First-principles data

a single Co adatom on Cu(110) under 1.5% of biaxial tension was studied in r2SCAN+rVV10 (remark: this method missed its lab check on metal adatoms; the adatom is metastable, as it's lower once it enters or rearranges the surface), where its adatom adsorption energy E_ads (gas-phase atom as zero, negative if bound) equals -3.798 eV. Within rev-vdW-DF2, a single niobium adatom on a bare GaN(10-10) surface (remark: the same calculation in r2SCAN+rVV10 missed its lab check on metal adatoms; the adatom is metastable, as it's lower once it enters or rearranges the surface) is found to have an adatom adsorption energy E_ads (gas-phase atom as zero, negative if bound) of -5.467 eV. Within r2SCAN+rVV10, the W monomer on Al(111) with a quarter of the first-layer atoms replaced by Ta (remark: this method missed its lab check on metal adatoms; the adatom is metastable, as it's lower once it enters or rearranges the surface; the added element's arrangement is assumed) is found to have an adatom adsorption energy E_ads (gas-phase atom as zero, negative if bound) of -4.054 eV. a single silicon adatom on a bare MgO(100) surface was studied in rev-vdW-DF2 (remark: not checked against measurements), where its adatom adsorption energy E_ads (gas-phase atom as zero, negative if bound) equals -1.989 eV. a single hydrogen adatom on a bare RuAl(110) surface was studied in r2SCAN+rVV10 (remark: not checked against measurements; the program warned about an electronic state; the slab's magnetism may be an artefact), where its adatom adsorption energy E_ads (gas-phase atom as zero, negative if bound) equals -3.112 eV. an isolated Rh adatom on H-terminated Si(100)-(2×1) (one H per dimer atom) was studied in r2SCAN+rVV10 (remark: this method missed its lab check on metal adatoms; the adatom is metastable, as it's lower once it enters or rearranges the surface; it lies within the top layers, so is no ordinary adatom), where its adatom adsorption energy E_ads (gas-phase atom as zero, negative if bound) equals -4.619 eV. a single Os adatom on a clean TiN(111) slab terminated by Ti was studied in RPBE (remark: the same calculation in r2SCAN+rVV10 missed its lab check on metal adatoms; the program warned about an electronic state; the slab's magnetism may be an artefact), where its adatom adsorption energy E_ads (gas-phase atom as zero, negative if bound) equals -7.063 eV. Within rev-vdW-DF2, a single indium adatom supported on monolayer PtSe2 in the 1T phase (remark: the same calculation in r2SCAN+rVV10 missed its lab check on metal adatoms) is found to have an adatom adsorption energy E_ads (gas-phase atom as zero, negative if bound) of -1.817 eV. Within rev-vdW-DF2, a single Pb adatom on graphene (remark: the same calculation in r2SCAN+rVV10 missed its lab check on metal adatoms) is found to have an adatom adsorption energy E_ads (gas-phase atom as zero, negative if bound) of -0.493 eV. a single silver adatom on a bare NiAl(110) surface was studied in rev-vdW-DF2 (remark: the same calculation in r2SCAN+rVV10 missed its lab check on metal adatoms), where its adatom adsorption energy E_ads (gas-phase atom as zero, negative if bound) equals -2.517 eV. Within RPBE, Co on Ru(0001)-supported pseudomorphic bilayer Pt (one adatom) (remark: the same calculation in r2SCAN+rVV10 missed its lab check on metal adatoms; the adatom is metastable, as it's lower once it enters or rearranges the surface; the added element's arrangement is assumed) is found to have an adatom adsorption energy E_ads (gas-phase atom as zero, negative if bound) of -3.303 eV. Within r2SCAN+rVV10, a single Zr adatom on Ta(100) (remark: this method missed its lab check on metal adatoms; functionals disagree on its spin) is found to have an adatom adsorption energy E_ads (gas-phase atom as zero, negative if bound) of -5.550 eV.